First-principles data

Zn$_{3}$PbMg$_{2}$Te$_{6}$ (space group P3m1) | LDA | effective mass of electrons: 0.74 mₑ
ordered GaSe$_{0.5}$S$_{0.5}$ (space group P-6m2), -2% uniaxial strain along [1-100] | revPBE+D3(BJ) (remark: doubtful) | effective mass of electrons: 0.18 mₑ
h-BN (space group P63/mmc), +1% uniaxial strain along [11-20] | r²SCAN | effective mass of electrons: 0.55 mₑ
ordered ZrBr$_{2.5}$Cl$_{1.5}$ (space group P1), +2.4% biaxial strain in the (010) plane, other dimensions held | LDA (remark: doubtful) | effective mass of electrons: 2.99 mₑ
GaAlNP (space group P3m1) | LAK (remark: doubtful: the gap is so narrow that the bands may be inverted) | effective mass of electrons: 0.22 mₑ
NaGe$_{3}$P$_{3}$ (space group Pmc2$_{1}$), -1% biaxial strain in the (001) plane | PBE | effective mass of electrons: 0.39 mₑ
ordered Al$_{0.75}$Ga$_{0.25}$Sb$_{0.5}$As$_{0.5}$ (space group Cmm2), +3.6% biaxial strain in the (001) plane | SCAN | effective mass of electrons: 0.12 mₑ
zinc-blende AlSb | PBE (remark: doubtful) | effective mass of electrons: 0.17 mₑ; vs observed: electron mass 0.29 m_e (zincblende, conductivity)
ordered Ga$_{0.5}$Al$_{0.5}$P$_{0.5}$Sb$_{0.5}$ (space group I2$_{1}$2$_{1}$2$_{1}$) | PBE | effective mass of electrons: 0.09 mₑ
ordered InGa$_{0.5}$Al$_{0.5}$O$_{3}$ (space group R3), -0.8% biaxial strain in the (0001) plane | WC | effective mass of electrons: 0.21 mₑ
Sn$_{3}$HfS$_{8}$ (space group R-3m), +1% biaxial strain in the (0001) plane | r²SCAN | effective mass of electrons: 0.42 mₑ
Pb2SnTiO6 (space group Pmm2) | PBE | effective mass of electrons: 0.61 mₑ
ordered AlAs$_{0.5}$Sb$_{0.5}$ (space group R3m) | r²SCAN (remark: doubtful) | effective mass of electrons: 0.14 mₑ
ordered In$_{2}$Sn$_{0.5}$Si$_{0.5}$O$_{5}$ (space group Amm2) | r²SCAN | effective mass of electrons: 0.25 mₑ
zinc-blende GaP (space group F-43m), -1% uniaxial strain along [110] | r²SCAN | effective mass of electrons: 0.31 mₑ; vs observed: unstrained GaP (F-43m): electron mass 0.34 m_e (300 K, optical)
K$_{3}$P (space group P6$_{3}$/mmc), +5.4% shear strain between [1-100] and [0001] | TPSS | effective mass of electrons: 0.12 mₑ
AuSbSSe (space group R3m), at 2 GPa | PBE+D3 | effective mass of electrons: 0.23 mₑ
Pb3ZrTi2O9 (space group Pmm2), +2% biaxial strain in the (001) plane, other dimensions held | GLLB-SC (remark: doubtful) | effective mass of electrons: 1.68 mₑ
ordered Mg$_{0.5}$Zn$_{0.5}$O (space group Cm), at 12 GPa | PBE+D3(BJ) | effective mass of electrons: 0.29 mₑ
ordered Ga$_{0.625}$Al$_{0.375}$N (space group P3m1) | PBE | effective mass of electrons: 0.22 mₑ
TiF2Cl2 (space group Cmmm), -1% biaxial strain in the (010) plane | rev-vdW-DF2 (remark: doubtful) | effective mass of electrons: 1.41 mₑ
Sr2HfSnO6 (space group P4/mmm) | PBE | effective mass of electrons: 0.32 mₑ
CuK$_{2}$As (space group Cmcm), at 4.5 GPa | PBE | effective mass of electrons: 0.36 mₑ
vacancy-ordered double perovskite SnRb$_{2}$Br$_{6}$ (space group Fm-3m) | PBEsol | effective mass of electrons: 0.38 mₑ